DFT results

At the PET-MAD-S 1.6 (machine-learned potential) level, MgCdTe2 [P-4m2] (+3% biaxial strain in the (001) plane) shows a mean κ_lat (T = 300 K) of 6.870 W/mK, a κL (⊥ c, 300 K) of 7.268 W/mK, a c-axis component of the lattice thermal conductivity tensor at 300 K of 6.075 W/mK and an orientation-averaged phonon thermal conductivity at 300 K for isotopically pure material of 7.074 W/mK.
At the PET-OMAD-S+D3(BJ) (machine-learned potential) level, HfSnS4 [P-3m1] shows a mean κ_lat (T = 300 K) of 9.646 W/mK, a κL (⊥ c, 300 K) of 13.48 W/mK, a c-axis component of the lattice thermal conductivity tensor at 300 K of 1.975 W/mK and an orientation-averaged phonon thermal conductivity at 300 K for isotopically pure material of 9.877 W/mK.
At the PET-MAD-S 1.6 (machine-learned potential) level, Al3As2Sb [P3m1] (-1% biaxial strain in the (0001) plane) shows a mean κ_lat (T = 300 K) of 37.63 W/mK, a κL (⊥ c, 300 K) of 42.57 W/mK, a c-axis component of the lattice thermal conductivity tensor at 300 K of 27.75 W/mK and an orientation-averaged phonon thermal conductivity at 300 K for isotopically pure material of 38.09 W/mK.
According to PET-MAD-S 1.6 (machine-learned potential), In2GaAsP2 [Imm2] has a mean κ_lat (T = 300 K) of 27.25 W/mK and an orientation-averaged phonon thermal conductivity at 300 K for isotopically pure material of 27.47 W/mK.